Calculated properties

Crystal & Space group & Case & Theory & Remark & Result \\
\hline
In$_{2}$O$_{3}$ (amorphous) & - & In atom (with a share of the trapped electrons; neighbours O at 2.10, 2.18 and 2.26 Å; nearest metal In at 2.85 Å; 2.63 Å from the defect) at interstitial H (charge -1; as a hydroxyl; nearest metals In at 2.6 Å, In at 2.7 Å, In at 2.8 Å, In at 3.5 Å and In at 3.6 Å) & HSE06 on r2SCAN geometries & such values missed their lab check, which had only other elements; a learned potential made the glass; the structure isn't a minimum in HSE06; it may ionize in a larger cell; metals trap two of the electrons, and in HSE06 such forms are almost never as stable as charge +1; includes a lasting rearrangement of the glass & ¹¹⁵In NQCC (C_Q) -316 MHz; quadrupole asymmetry parameter η 0.82 \\
BN & F-43m & interstitial Fe, charge -1, 1 unpaired electron, no free-carrier scattering, 1e20 defects/cm³ & r2SCAN + T-matrix and Boltzmann transport & this method missed its lab check on dopants that give free carriers; the defect's scattering is probably a little low; leaves out scattering by the defect's spin or reorientation; may not be converged in the phonon mesh & phonon thermal conductivity at 200 K 344 W m-1 K-1; phonon thermal conductivity at 400 K 201 W m-1 K-1; phonon thermal conductivity at 600 K 179 W m-1 K-1 \\
bare Si(111), with adatoms and rest atoms (2×2) & - & C atom (in C2H5S; bonded to 2 H, C and S) of reacted EtSH (split into C2H5S (on Si) and H (on Si)), coverage 0.65 per nm² & r2SCAN ΔSCF on r2SCAN+rVV10 geometries & its lab check passed, but had no case like this; the real surface's full reconstruction is left out; other products may be lower & C 1s core-level binding energy (CLBE, from the surface's pre-adsorption vacuum level, aligned to one measured peak) 289.90 eV \\
uncovered (110) face of tungsten & - & Cl atom (bonded to 3 W of the surface) of the adsorbed product of the step AlCl3 → AlCl2* + Cl*, coverage 0.88 per nm² & r2SCAN+rVV10 & the product may have lower forms & smallest r(Cl–W) to a substrate atom 2.47 angstrom; d$_{max}$(Cl–W_surf) 2.58 angstrom; Δz above the uppermost heavy atom of the adsorbate-free surface 1.9 angstrom \\
gas-phase reaction InH$_{2}$(CH$_{3}$) + H$_{2}$ → InH$_{3}$ + CH$_{4}$ & - & - & ωB97X-D3(BJ) & - & ΔS‡(298 K, 1 bar) relative to separated reactants on the singlet surface -121.9 J/(mol K); ΔE$_{ZPE}$ (singlet TS minus separated reactants) 10.8 kJ mol⁻¹ \\
cubic TiRu & Pm-3m & vacancy-mediated potassium diffusion, on Ru's site, paired with a vacancy of Ru & optB86b-vdW on r2SCAN geometries & not checked against measurements; activation energies built on it missed their lab check & migration barrier in all three dimensions 3.96 eV; peak energy of the highest impurity–vacancy exchange step, measured from the most strongly bound impurity–vacancy pair 3.96 eV \\
hydroxyl-covered (0001) face of alpha-Al$_{2}$O$_{3}$ with 15.3 bridged OH groups/nm² & - & band of the rock of CH3 bonded to Si (the 3rd highest in wavenumber of 3 such; one mode per cell) at the reacting site after the step O-H* + O-SiMe2(NMe2)* → (O)2SiMe2* + HNMe2 (earlier: SiMe2(NMe2)2 binds at O-H and loses NMe2 as HNMe2), 1.4 nm² cell & r2SCAN+rVV10 & such values missed their lab check in r2SCAN+rVV10; the product may have lower forms & band position (harmonic approximation) 699 1/cm \\
[Zr(C$_{3}$H$_{2}$O$_{4}$)$_{2}$(OH)(H$_{2}$O)$_{2}$]⁻(aq) & - & pentagonal bipyramidal, singlet, ligand bound by 4 carboxyl O; ligand, in any protonation state: malonate & B3LYP-D4/C-PCM with no outer waters & - & shortest Zr–ligand bond distance among the carboxyl O donors 2.128 angstrom; longest Zr–O(carboxyl) bond length 2.182 angstrom; Zr–OH bond length 1.977 angstrom; r(Zr–O$_{water}$) 2.320 angstrom \\
bare (101) surface of anatase TiO$_{2}$ & - & Al atom (bonded to O and 2 C, and to O of the surface) of intact adsorbed AlMe2(OiPr), coverage 0.86 per nm² & r2SCAN ΔSCF on r2SCAN+rVV10 geometries & its lab check passed, but had no case like this; its calibration, in a metal, may not carry over & Al 2p3/2 core-level binding energy (CLBE, from the surface's pre-adsorption vacuum level, aligned to one measured peak) 78.42 eV \\
interstitial C near the interface of Al2O3 on 4H-SiC(0001) & - & 0.6 Å into the amorphous Al2O3 from interface 2, the C face, (000-1), of 4H-SiC against Al2O3, bonded to 1 C + 1 O at charge +2, bonded to 1 Al + 1 C + 1 O at charge -4, Fermi level at the VBM of 4H-SiC, against graphite & r²SCAN & one site in one model; not checked against measurements & defect formation energy E$_{f}$ for q = +2 1.36 eV; defect formation energy E$_{f}$ for q = +1 1.69 eV \\
interstitial O atom beneath the ScSi(010) surface with Sc termination & - & axes c < a < b, the most weakly bound atom of an adsorbed layer of 5.2 O atoms/nm² (3 per cell), with the others left on the surface, most stable site up to 2.15 Å deep & RPBE on rescaled rev-vdW-DF2 geometries & the same calculation in rev-vdW-DF2 missed its lab check on pure metals & ΔE relative to on-surface O 0.58 eV \\
amorphous indium gallium zinc oxide with an atomic ratio of In:Ga:Zn = 2:1:3 & - & O atom (neighbours Ga at 1.84 Å (which has 4 O), Zn at 2.01 Å (3 O), Zn at 2.07 Å (4 O), In at 2.23 Å (6 O); 2.29 Å from the defect) at an O vacancy (charge +2; the missing O was bonded to 1 Ga and 2 Zn; nearest metals Zn at 2.0 Å, Ga at 2.4 Å, Zn at 2.7 Å, Zn at 2.8 Å and Ga at 3.3 Å), 1 eV broadening, energy scale calibrated to ZnO's measured peak & r2SCAN with half a core hole & not checked against measurements; a learned potential made the glass; includes a lasting rearrangement of the glass & O K-edge XANES peak height (absolute cross section, peak 1 of 3) 0.86 Mb; absolute height of the 2nd of 3 peaks in the oxygen K-edge absorption spectrum 1.27 Mb; O K-edge absorption cross section at the 3rd of 3 peaks 0.41 Mb \\
α-quartz SiO2 & P3221 & Re on Si's site, charge +2, spin 1/2, about C2 symmetry, nucleus: Si with 4 O at 1.58 to 1.72 Å, 3.27 Å from the atom with the most spin, mean of 2 alike & r2SCAN on HSE06 geometries & - & local spin population from Voronoi analysis 0.004 electrons \\
third intermediate in the aqueous cleavage of the Si-N bond of SiF3-N(SiH3)2 (a cluster model of silicon nitride) by water (helped by acetic acid) & - & 3 further explicit waters, etchant at 1 mol/L, associative path; at this point: adduct & ωB97M-V/SMD//B3LYP-D4 & - & Si-N WBO (bond to leaving group) 0.42; IAO charge on the central Si atom 1.99 e; leaving N atom charge (IAO) -1.10 e; Wiberg bond order (WBO) of the new silicon–oxygen bond 0.74 \\
otherwise clean Ge(001)-2×1 & - & reaction AsH* → As* + H* (decomposition of an adsorbed fragment; the group's H moves to a surface Ge atom that is three or more bonds from its site) bridging neighbouring atoms of two dimers in one row (Ge and Ge), 2.56 nm² cell & r2SCAN+rVV10 & its electronic state is in doubt; other bonds change too; the surface rearranged as it relaxed & zero-point vibrational energy correction to the barrier height -0.11 eV \\
HZO (HfZrO$_{4}$) & Pc & complex formed by an oxygen interstitial and a silicon-on-hafnium substitution (O$_\text{i}$–Si$_\text{Hf}$), polar orthorhombic phase, Hf and Zr in alternate (001) planes, charge -1, spin 1/2, about C1 symmetry, nucleus: Zr with 8 O at 2.13 to 2.45 Å, 2.29 Å from the atom with the most spin & DD-PBE0 on HSE06 geometries & this charge is never the stable one; the isotropic part lacks core polarization & b(⁹¹Zr) (axial hf coupling, A∥ = a + 2b) 0.69 MHz \\
amorphous Ta$_{2}$O$_{5}$ surface with OH at an areal density of 4.7 nm⁻² & - & C atom (in C3H9Si; bonded to 3 H and Si; one of 3 alike) of reacted SiMe3Cl (split into C3H9Si (on O) and Cl (with no bond to the surface)), coverage 0.79 per nm² & PBEsol ΔSCF on r2SCAN+rVV10 geometries & not checked against measurements; one small patch, and a learned potential made the glass; the surface is metastable, as it has a lower form; other products may be lower & ΔBE(C 1s) vs. C bonded to 3 H and 1 Si in Me3SiCl(g) -1.96 eV \\
monoclinic hafnium dioxide & - & complex formed by hydrogen at an interstitial site and a sulfur-on-oxygen substitution (H$_\text{i}$–S$_\text{O}$), charge 0, spin 1/2, on the O site with 3 Hf at a mean 2.08 Å, about C1 symmetry, nucleus: S with 1 H at 1.84 Å and 3 Hf at 2.39 to 2.57 Å, part of the defect, 1.84 Å from the atom with the most spin & PBEsol on HSE06 geometries & this charge is never the stable one; the isotropic part lacks core polarization & ³³S hfcc a$_{iso}$ 17.8 MHz; anisotropic ³³S hyperfine parameter b (A∥ = a + 2b) 29.7 MHz \\
As vacancy with added O near the Al$_{2}$O$_{3}$/As-terminated In$_{0.5}$Ga$_{0.5}$As(001) interface & - & 1.1 Å into the In0.5Ga0.5As from interface 1, the upper As-terminated (001) face of In0.5Ga0.5As against Al2O3 & HSE06 & one site in one model & net spin magnetic moment in charge state 0 1 μ_B; nearest-neighbour distance of the O atom (O–Al), q = 0 1.699 angstrom; Q(O) from IAO analysis, charge state 0 -0.91 e; Hirshfeld spin population of the most spin-polarized atom, Ga, charge state 0 0.38 μ_B \\
the reaction Mo(NH2)Br4* + H* → Mo(NH2)Br3* + HBr* on Mo/N-terminated β-Mo2N(001) & - & - & RPBE//rev-vdW-DF2 & the path's real top is probably higher; only an estimate, as no saddle converged & activation barrier from reactants adsorbed at infinite separation 2.57 eV \\
Zr diffusion along the Σ3(111)[1-10] symmetric tilt GB in fcc Cu & - & - & RPBE & the same calculation in r2SCAN missed its lab check & diffusion activation energy along [1-10], including any defect formation 1.33 eV; diffusion activation energy along [11-2], including any defect formation 1.33 eV; change in diffusion activation energy from bulk to boundary (direction of lowest activation energy) -0.05 eV; ΔQ + E$_{seg}$ for the direction of lowest activation energy, with ΔQ = Q$_{gb}$ − Q$_{bulk}$ -0.02 eV \\
bare amorphous InGaZnO4 & - & band of the rock of CH3 bonded to two Zn (the higher in wavenumber of 2 such; one mode per cell) at the reacting site after the step AlMe2* → AlMe* + Me* (earlier: AlMe3 monomer dissociates at its bond to Me), 1.2 nm² cell & PBEsol & not checked against measurements; one small patch, and a learned potential made the glass; the product may have lower forms & IR band intensity per simulation cell (electric field along the surface normal) 0.1 km/mol \\
silicon on the gallium site near the interface of Si$_{3}$N$_{4}$ on polar-face GaN & - & 1.5 Å into the GaN from interface 2, the N face, (000-1), of GaN against Si3N4, at a site bonded to 4 N & HSE06 & one site in one model & net spin magnetic moment in charge state -1 0.00 μ_B; nearest-neighbour distance of the Si atom (Si–N), q = -1 1.717 angstrom; Q(Si) from IAO analysis, charge state -1 1.12 e \\
bare Si0.5Ge0.5(100), with buckled dimers (p(2×2)) & - & surface Si atom (bonded to 2 Si and Ge, and to C of the adsorbate; 0.7 Å below the adsorbate-free surface's top heavy atom) beside reacted Mo(CO)6 (split into C5MoO5 (on Ge and Si) and CO (on Si)), coverage 0.82 per nm² & HSE06 ΔSCF on r2SCAN+rVV10 geometries & its lab check passed, but had no case like this; one random arrangement of the alloy; other products may be lower & Si 2p3/2 core-level binding energy (CLBE, from the surface's pre-adsorption vacuum level, aligned to one measured peak) 104.92 eV; Si 2p3/2 BE shift from the substrate signal 0.70 eV \\